Simulation summary

Ge, interstitial vanadium atom, at the measured lattice, charge +1, spin 2, about Td symmetry, nucleus: V with 10 Ge at 2.57 to 2.87 Å, part of the defect and with the most spin | r2SCAN on HSE06 geometries (remark: a mean over unlike nuclei or directions) | spin-up minus spin-down electron count in the atom's Voronoi cell 2.953 electrons
scission of the Si-N bond of Si(NH₂)₂(OH)-NHSiH₃ (a Si3N4 model cluster) by OH⁻ in aqueous solution, 4 extra explicit H2O, [etchant] = 1 M, associative pathway | PBE0-D3(BJ)/SMD//B3LYP-D4 (remark: this method missed its lab check) | ΔG(separated reactants → reactant complex) at 25 °C -10.5 kJ mol⁻¹ | first transition-state free energy referenced to the reactants at infinite separation (silicon–oxygen bond formation, 25 °C) 50.3 kJ mol⁻¹ | ΔG for forming the first intermediate, an adduct, from the separate reactants at 25 °C 21.2 kJ mol⁻¹ | Gibbs energy ΔG of transition state 2 (transfer of hydrogen) relative to the infinitely separated reactants at 25 °C 31.2 kJ mol⁻¹ | Gibbs free energy of the second intermediate (adduct) relative to the separated reactants at 25 °C 2.8 kJ mol⁻¹ | Int3 adduct free energy vs. free reactants (25 °C) 41.5 kJ mol⁻¹
iPrOH adsorbed on hydroxylated wurtzite ZnO(0001), with 5.6 bridging OH per nm², coverage 0.92 per nm², intact | r2SCAN+rVV10 (remark: not checked against measurements; the slab has an unscreened polarization field; at best metastable, as a reacted form is lower in r2SCAN+rVV10; a bond of the surface opens) | ΔE_ads (negative means binding) -1.32 eV
SiH₃Cl* → SiH₂Cl* + H* step on a CoSi(100) slab with Co/Si termination and 0.6 iPr-dad per nm² already adsorbed, 1.56 nm² cell, iPr-dad: 1,4-diisopropyl-1,4-diazabutadiene | harmonic transition-state theory on optB88-vdW//rev-vdW-DF2 (remark: the same calculation in rev-vdW-DF2 missed its lab check on clean surfaces' barriers; it may split as it lands) | log10 of the rate constant of the forward reaction in s⁻¹ at 200 °C 10.0 | log10 of the rate constant of the forward reaction in s⁻¹ at 300 °C 10.7 | log10 of the rate constant of the forward reaction in s⁻¹ at 400 °C 11.1
reaction [MoO(OH)₃(H₂O)] + C₆H₆O₂ ⇌ [MoO(C₆H₄O₂)(OH)(H₂O)] + 2 H₂O in aqueous solution, ligand, in any protonation state: catecholate | ωB97M-V/C-PCM//B3LYP-D4 with no outer waters (remark: not checked against measurements, and ωB97M-V/SMD's mean absolute error on binding constants is 9.3 log units) | logarithm of the equilibrium constant (log_10 K) at 25 °C 3.9
Si3H8 adsorbed on Ru/Si-terminated CsCl-type RuSi(110) precovered with 3.1 PF3 per nm², in-plane cell area 0.97 nm² | rev-vdW-DF2 (remark: an adsorbate has partly split; it may split as it lands) | smallest bond length between Si of the adsorbate and Ru of the surface 2.43 Å | shortest bond between an Si atom of the adsorbate and an Si atom of the surface 2.89 Å | smallest bond length between H of the adsorbate and Ru of the surface 1.72 Å | longest Si-H bond length in the adsorbate 1.68 Å | largest Si-Si bond length inside the adsorbate 2.82 Å
SnSSe/ZrSe₂ heterobilayer (SnSSe on top, Se-Sn-S from the bottom) with the top layer slid 5/12 of the long cell diagonal from AbC CbA stacking, sites lettered from the bottom, anions upper-case, strained to a shared lattice, AbC AcB at 1/3 | r2SCAN+rVV10 (remark: not checked against measurements) | total energy minus that of the AbC AcB-stacked structure 10.89 meV per unit cell | van der Waals gap (distance between facing atomic planes) 3.187 Å | electrostatic potential of the top vacuum region relative to the bottom one -234.6 mV
a-InGaO (In:Ga = 1:5), O atom (neighbours Ga at 1.79 Å (which has 4 O), Ga at 1.82 Å (4 O); 3.7 Å from the defect) at an O vacancy (charge +2; the missing O was bonded to 4 Ga; nearest metals Ga at 2.2 Å, Ga at 2.2 Å, Ga at 2.5 Å, Ga at 2.7 Å and Ga at 3.5 Å), 1 eV smearing, energy calibration from the experimental ZnO peak position | r2SCAN with half a core hole (remark: not checked against measurements; a learned potential made the glass) | σ_peak (O K-edge absorption, 1st of 3 peaks) 0.99 Mb | cross section at the 2nd of 3 maxima in the O K-edge NEXAFS 1.10 Mb | peak absorption cross section σ_peak at the oxygen K edge (3rd peak out of 3) 0.43 Mb